DFT results

formula & space group & method & result \\
\hline
CsPr(SeO$_4$)$_2$ & #147 & r2SCAN & average Bader volume of Cs 37.9 Å³; average Bader volume of Pr 18.2 Å³; average Bader volume of Se 8.6 Å³; average Bader volume of O 19.3 Å³ \\
Ce$_2$SbS$_5$Br & #14 & r2SCAN & average Bader volume of Ce 20.2 Å³; average Bader volume of Sb 22.1 Å³; average Bader volume of S 25.3 Å³; average Bader volume of Br 31.0 Å³ \\
TiIrSn & #8 & r2SCAN & average Bader volume of Ti 10.8 Å³; average Bader volume of Ir 25.2 Å³; average Bader volume of Sn 20.3 Å³ \\
K$_3$LaBi$_2$O$_6$ & #164 & r2SCAN & average Bader volume of K 20.3 Å³; average Bader volume of La 18.5 Å³; average Bader volume of Bi 29.2 Å³; average Bader volume of O 18.3 Å³ \\
Y$_3$Rh$_4$Zn & #166 & r2SCAN & average Bader volume of Y 13.8 Å³; average Bader volume of Rh 22.4 Å³; average Bader volume of Zn 14.4 Å³ \\
La$_4$Y$_3$S$_8$ & #12 & r2SCAN+rVV10 & average Bader volume of La 21.4 Å³; average Bader volume of Y 16.0 Å³; average Bader volume of S 29.6 Å³ \\
GdCu$_4$Au & #216 & r2SCAN & average Bader volume of Gd 15.5 Å³; average Bader volume of Cu 13.0 Å³; average Bader volume of Au 21.6 Å³ \\
Sr$_3$Rh$_7$Ga$_2$ & #166 & r2SCAN & average Bader volume of Sr 17.0 Å³; average Bader volume of Rh 20.1 Å³; average Bader volume of Ga 13.2 Å³ \\
ordered PdGa$_{0.75}$Al$_{0.25}$ & #146 & r2SCAN & average Bader volume of Pd 18.2 Å³; average Bader volume of Ga 12.5 Å³; average Bader volume of Al 6.9 Å³ \\
AuF3 & P6122 & r2SCAN+rVV10 & average Bader volume of Au 16.6 Å³; average Bader volume of F 14.2 Å³ \\
NiInTiSe$_3$ & #11 & r2SCAN & average Bader volume of Ni 12.4 Å³; average Bader volume of In 26.3 Å³; average Bader volume of Ti 9.9 Å³; average Bader volume of Se 27.4 Å³ \\
VO(PO4) & P42/mbc & r2SCAN & average Bader volume of V 7.0 Å³; average Bader volume of P 2.7 Å³; average Bader volume of O 15.9 Å³ \\
La2AgSi & Amm2 & r2SCAN & average Bader volume of La 26.0 Å³; average Bader volume of Ag 28.9 Å³; average Bader volume of Si 30.2 Å³ \\
C$_{33}$H$_{34}$BLiN$_2$O$_6$ & #1 & r2SCAN+rVV10 & average Bader volume of Li 3.0 Å³; average Bader volume of B 1.5 Å³; average Bader volume of C 10.3 Å³; average Bader volume of O 16.0 Å³; average Bader volume of N 11.6 Å³; average Bader volume of H 6.7 Å³ \\
SnCl$_2$·2H$_2$O & #14 & r2SCAN+rVV10 & average Bader volume of Sn 25.7 Å³; average Bader volume of O 16.6 Å³; average Bader volume of H 1.8 Å³; average Bader volume of Cl 30.9 Å³ \\
C$_{16}$H$_8$I$_2$N$_2$O$_2$ & #14 & r2SCAN+rVV10 & average Bader volume of C 9.7 Å³; average Bader volume of H 5.5 Å³; average Bader volume of O 17.9 Å³; average Bader volume of N 14.0 Å³; average Bader volume of I 43.6 Å³ \\